Within optB88-vdW//rev-vdW-DF2, the dissociation of CH3C(CH)CH* into CH2C(CH)CH* and H* on Si-terminated hexagonal MoSi2(10-11) (remark: the same calculation in rev-vdW-DF2 missed its lab check) is found to have an activation barrier from the adsorbed reactant of 1.07 eV.